Calculated properties

crystal, method, remark, interfacial work of separation [J/m2]
(31-41) twin boundary of AlB2-structured TiB2, DFT-r2SCAN, not checked against measurements, 4.80
Σ9(552)/(-1-12)[1-10] asymmetric tilt grain boundary of fcc rhodium, RPBE, not checked against measurements, 3.02
Σ = 59 (553) symmetric tilt grain boundary about the [1-10] axis in fcc Al, DFT-PBEsol, not checked against measurements, 1.65
"Cu (fcc) Σ=3 asymmetric tilt boundary, GB planes (11 11 -1)/(115), rotation axis [1-10]", RPBE, not checked against measurements; may depend on the cell's size, 2.32
Σ99(771)[1-10] symmetric tilt CSL boundary in face-centred cubic Ir, DFT-PBEsol, not checked against measurements; the cut leaves faces that lie above the crystal's plain ones, 5.56
the (338)[1-10] symmetric tilt grain boundary in C11b WSi2, DFT-r2SCAN, not checked against measurements; a lower structure may exist, 3.31
(32-54) twin boundary of WC-structured MoP, DFT-PBEsol, not checked against measurements, 3.09
[001] symmetric tilt GB Σ13(320) of bcc-Nb, DFT-r2SCAN, not checked against measurements, 3.75
(41-54) twin boundary of WC-structured TaN, DFT-r2SCAN, not checked against measurements; a lower structure may exist; the cut leaves faces that lie above the crystal's plain ones, 3.64
the (203)[010] symmetric tilt grain boundary in C11b MoSi2, DFT-PBEsol, not checked against measurements, 3.53
Σ33(118)[1-10] symmetric tilt GB in bcc Ta, RPBE, not checked against measurements, 3.81
Σ33(118)[1-10] symmetric tilt GB in bcc W, DFT-PBEsol, not checked against measurements, 6.02